DFT results

PBEsol run on BaCoSi2 (space group Pmmn, no. 59) finished: elastic Debye temperature θ_D = 304.2 K
PET-OMat-S (machine-learned potential) run on TaW2Co12 (space group I4/m, no. 87) finished: elastic Debye temperature θ_D = 426.7 K
MACE-MPA-0 (machine-learned potential) run on Rb4RhO4 (space group C2/m, no. 12) finished: elastic Debye temperature θ_D = 207.6 K
r2SCAN run on In2NSb (space group Pmc21, no. 26) finished: elastic Debye temperature θ_D = 232.7 K
PET-OMAD-S (machine-learned potential) run on Ag2CdGeSe3Te (space group Amm2) finished: elastic Debye temperature θ_D = 158.7 K
PBEsol run on ordered In0.5Ga0.5P0.5As0.5 (space group P2221, no. 17) finished: elastic Debye temperature θ_D = 309.6 K
PET-MAD-S 1.6 (machine-learned potential) run on V2Al2B (space group Amm2, no. 38) finished: elastic Debye temperature θ_D = 562.6 K
SevenNet-0 (machine-learned potential) run on CoNiSnSb (space group Pmma) finished: elastic Debye temperature θ_D = 266.3 K